At the HSE06 ΔSCF on r2SCAN geometries level, an As substitutional on N (As_{N}) in alpha-GaN (charge 0, atom: As with 4 Ga at 2.25 to 2.26 Å, part of the defect) (remark: such values missed their lab check) shows an As 3d binding energy minus that of arsenic substituting for gallium in charge state +2 of -5.17 eV.
According to r2SCAN ΔSCF, an As-on-Ga antisite adjacent to an interstitial H atom (As_{Ga}–Hᵢ) in cubic GaAs (charge -1, atom: As with 3 Ga at 2.41 Å and 1 As at 2.96 Å, 3.0 Å from the defect) (remark: such values missed their lab check; one k-point can split like atoms by about 0.3 eV) has an As 3d binding energy shift with respect to the pristine bulk of -0.89 eV, an initial-state term of ΔEB(As 3d) (defective minus perfect crystal) of -0.86 eV and a final-state contribution to the As 3d core-level shift relative to the perfect crystal of -0.03 eV.
At the PBEsol ΔSCF on r2SCAN geometries level, a Sb substitutional on B (Sb_{B}) in cubic BAs (charge 0, atom: As with 3 B at 2.04 Å, 1 Sb at 2.66 Å and 3 As at 2.83 Å, 2.7 Å from the defect) (remark: such values missed their lab check) shows an As 3d binding energy shift with respect to the pristine bulk of -0.91 eV.
At the PBEsol ΔSCF on HSE06 geometries level, an As atom (bonded to 2 Ga at 2.49 Å and 2 In at 2.62 Å; 9.1 Å into the In0.5Ga0.5As from the interface) in a stack of Al₂O₃/In₀.₅Ga₀.₅As(110) (remark: atoms' shifts narrowly missed their lab check; one small model of the interface; the alloy is an ordered stand-in) shows a core-level shift (CLS) of As 3d from its mean binding energy at interior sites of the In₀.₅Ga₀.₅As of 0.01 eV, an As 3d XPS shift (initial-state part, referenced to the average peak position inside the In₀.₅Ga₀.₅As) of 0.01 eV and a core-hole screening contribution to the As 3d shift with respect to the average line in the interior of the In₀.₅Ga₀.₅As of 0.00 eV.
At the PBEsol ΔSCF on r2SCAN geometries level, a Ga-on-As antisite (Ga_{As}) in CuAu-I ordered In₀.₅Ga₀.₅As (In and Ga in alternate (001) planes (the real alloy is mostly random), charge 0, atom: As with 2 Ga at 2.50 to 2.51 Å and 2 In at 2.68 to 2.74 Å, 3.9 Å from the defect) (remark: such values missed their lab check; one k-point can split like atoms by about 0.3 eV) shows an As 3d binding energy shift with respect to the pristine bulk of 0.09 eV.
According to r2SCAN ΔSCF, substitutional As adjacent to substitutional Sn (As_{Si}–Sn_{Si}) in c-Si (charge +1, atom: As with 3 Si at 2.40 Å and 1 Sn at 2.61 Å, part of the defect) (remark: such values missed their lab check; one k-point can split like atoms by about 0.3 eV) has an As 3d binding energy minus that of arsenic substituting for silicon in charge state +1 of -0.19 eV, an initial-state As 3d binding-energy shift with respect to the As_Si defect with charge +1 of -0.17 eV and a final-state component of the As 3d CLS (vs. As_Si with q = +1) of -0.02 eV.
According to r2SCAN ΔSCF, As on Si's site next to interstitial O in alpha-quartz SiO2 (P3221) (charge +1, atom: As with 4 O at 1.67 to 1.73 Å, part of the defect) (remark: such values missed their lab check) has an As 3d binding energy minus that of arsenic substituting for silicon in charge state +1 of -0.12 eV, an initial-state As 3d binding-energy shift with respect to the As_Si defect with charge +1 of -0.07 eV and a final-state component of the As 3d CLS (vs. As_Si with q = +1) of -0.05 eV.
According to HSE06 ΔSCF on r2SCAN geometries, an As monovacancy (V_{As}) in zinc-blende AlAs (#216) (charge +1, atom: As with 4 Al at 2.45 to 2.49 Å, 4.0 Å from the defect) (remark: such values missed their lab check) has an As 3d binding energy shift with respect to the pristine bulk of 0.33 eV.
At the PBEsol ΔSCF on r2SCAN geometries level, As on Ge's site next to interstitial H in rutile GeO2 (P42/mnm) (charge 0, atom: As with 6 O at 1.86 to 2.31 Å, part of the defect) (remark: such values missed their lab check) shows an As 3d binding energy minus that of arsenic substituting for germanium in charge state +1 of -2.16 eV.
According to PBEsol ΔSCF on r2SCAN geometries, substitutional As adjacent to an interstitial H atom (As_{Ge}–Hᵢ) in diamond-cubic Ge (at the measured lattice, charge 0, atom: As with 4 Ge at 2.47 to 3.05 Å, part of the defect) (remark: such values missed their lab check; one k-point can split like atoms by about 0.3 eV; less sure, as charge may have moved towards the hole) has an As 3d binding energy minus that of arsenic substituting for germanium in charge state +1 of -0.79 eV.
According to HSE06 ΔSCF on r2SCAN geometries, an As substitutional on Si adjacent to an interstitial O atom (As_{Si}–Oᵢ) in 4H-SiC (4H polytype, charge -1, on the Si site with 4 C at 1.88 to 1.89 Å, atom: As with 4 C at 1.94 Å, part of the defect) (remark: such values missed their lab check) has an As 3d binding energy minus that of arsenic substituting for silicon in charge state +1 of -0.82 eV.
According to HSE06 ΔSCF on r2SCAN geometries, substitutional As adjacent to substitutional O (As_{C}–O_{C}) in cubic diamond (C) (charge +1, atom: As with 1 O at 1.77 Å and 4 C at 1.78 to 2.20 Å, part of the defect) (remark: such values missed their lab check) has an As 3d binding energy minus that of arsenic substituting for carbon in charge state +1 of -0.12 eV.